| compound | system | theory | remark | result |
|---|---|---|---|---|
| wurtzite Al0.75Sc0.25N with O on 6.25% of the anion sites and compensating vacancies on 2.08% of the cation sites | (0001) film at +3% biaxial strain, one quasi-random Al35Sc12N45O3 cell, lowest unconstrained path found for polarization reversal in 48 formula units | DFT-r2SCAN | not checked against measurements | polarization reversal barrier 52.1 meV per formula unit |
| polar orthorhombic (Pca21) HfO2 with Sc on 6.25% of the cation sites and Mo on 3.12% of the cation sites | stress-free, one quasi-random Hf29Sc2MoO64 cell, lowest unconstrained path found for polarization reversal in 32 formula units | DFT-r2SCAN | not checked against measurements | polarization reversal barrier 62.6 meV per formula unit |
| wurtzite AlN with Zn on 8.33% of the cation sites and Zr on 8.33% of the cation sites | (0001) film at -3% biaxial strain, one quasi-random Al40Zn4Zr4N48 cell, lowest unconstrained path found for polarization reversal in 48 formula units | DFT (LDA) | not checked against measurements | polarization reversal barrier 100.2 meV per formula unit |
| O-deficient orthorhombic Pca2_1 Hf0.5Zr0.5O2 with uncompensated vacancies on 1.56% of the O sites | ε = +2% (biaxial), (001) film, Hf16Zr16O63 SQS supercell, uniform P reversal, oxygen moving across the cation planes via a Pbcm structure | DFT-PBEsol | not checked against measurements | polarization reversal barrier 139.2 meV per formula unit; ΔE between final and initial polarization states, E_final − E_initial, with dopants kept on their original sites -0.3 meV per formula unit; c-axis spontaneous polarization, half the polarization change on switching 68.4 μC cm⁻² |